Calculated properties

| Formula | Symmetry | Functional | Volume [Å³/atom] |
|---|---|---|---|
| Ba4Se3Br | #139 | r2SCAN+rVV10 | 35.6 |